First-principles data

PBE+D3(BJ) gives the aluminum indium phosphide AlInP2 (P-3m1) a mass density of 3.935 g/cm3, an average nearest-neighbour interatomic distance of 2.457 Å, an a of 3.732 Å, a lattice parameter c of 14.26 Å and a mean bond length between the In site and its 3 nearest neighbours of 2.784 Å.
GFN1-xTB (tight binding) predicts that 3R-MoS2 (R3m) (remark: doubtful: it relaxed to a cell whose proportions differ from the given one's by over 8%) has a calculated Eg of 1.05 eV.
r²SCAN gives zinc blende aluminum monophosphide (biaxially strained by +1.6% in the (001) plane) (remark: without LO-TO splitting) a highest optical phonon frequency at Γ of 433 cm⁻¹. Experimentally, unstrained AlP (F-43m) has a zone-centre TO phonon of 54.6 meV (300 K).
LAK gives the barium calcium zirconium oxide BaCaZr2O6 (P4/mmm) (in the SrCaZr2O6 lattice) a me* of 0.54 m_0.
vdW-DF predicts that the Cu-In compound Cu3In (P-3m1) (in the Ag3In lattice) has a density of states within about 0.2 eV of the Fermi energy of 0.356 states/eV per atom.
SevenNet-l3i5 (machine-learned potential) predicts that the zirconium tantalum aluminum carbide ZrTa8AlC6 (P-6m2) (biaxially strained by -1.6% in the (0001) plane) has a volume per atom of 13.2 A^3/atom.
GGA-PBE gives the titanium platinum nickel silicide Ti2PtNiSi4 (Pm) (+1.6% biaxial (001) strain at constant perpendicular cell length) a density of states within about 0.2 eV of the Fermi energy of 0.399 states/eV per atom, a strain energy Es of 6.149 meV atom⁻¹ and an average of the two in-plane principal stresses (tension taken as positive) of 4.513 GPa.
rigid-ion Morse (force field) gives MgZnGe2O6 (R3) a GH of 89.70 GPa, a polycrystalline Young's modulus (Hill) of 232.4 GPa, a C11 of 383.4 GPa, a C12 of 147.9 GPa, a C13 of 88.80 GPa and a C33 of 309.1 GPa.
GGA-PBEsol predicts that Al2B3P5 (R3m) has a volume per atom of 14.9 A^3/atom.
GGA-PBEsol gives Ga5P2AsSb2 (Cm) (-1.5% uniaxial strain along [001]) an a of 13.45 Å, a lattice parameter b of 4.082 Å, a lattice parameter c of 9.792 Å, a mass density of 5.156 g/cm3, an average nearest-neighbour interatomic distance of 2.422 Å and a shortest bond length from Ga to its first coordination sphere of 2.350 Å.
GGA-PBE gives the Pr-La-Ni-Ga compound PrLaNi5Ga (Cmcm) a volume per atom of 17.3 A^3/atom.
DFT-LDA predicts that CdPO3 (R3) (+2.4% strain along the [0001] axis, no transverse cell relaxation) has a calculated minimum direct band gap of 1.480 eV.
PBE+D3(BJ) predicts that the tungsten molybdenum sulfide WMo3S8 (Imm2) ([100] axis strained uniaxially by -1.5%) has a volume per atom of 17.1 A^3/atom.
WC gives Na (I4/mmm) a C13 of 7.70 GPa, a C33 of 12.65 GPa, a C44 of 6.69 GPa and a Hill-averaged Poisson ratio of 0.308. As measured, Na (Im-3m) has a Poisson's ratio of 0.34.
GGA-PBEsol predicts that the hafnium niobium molybdenum nitride Hf2NbMoN4 (P-6m2) (biaxially strained by +1% in the (0001) plane) has a volume per atom of 10.8 A^3/atom.
r2SCAN+rVV10 gives the calcium selenide CaSe2 (I4/mmm) a volume per atom of 26.4 A^3/atom.